* orthorhombic YF3 in Pnma, interstitial P: DFT-r2SCAN (remark: this charge state isn't settled) Bader charge of the P atom in charge state -5 -1.99 e
* rhombohedral TiBaO<sub>3</sub>, P<sub>Ti</sub>: DFT-r2SCAN Bader charge of the P atom in charge state +1 3.85 e
* clean InN (10-10), neutral P atom on N's site, 1.61 nm² surface cell: r2SCAN+rVV10 top-layer P Bader charge -0.86 e, Bader charge of P in the first subsurface layer -0.99 e, Bader atomic charge of P in layer 3 -1.11 e, q<sub>Bader</sub>(P), fourth atomic layer -1.09 e, net atomic charge of P from Bader analysis, sixth layer -1.09 e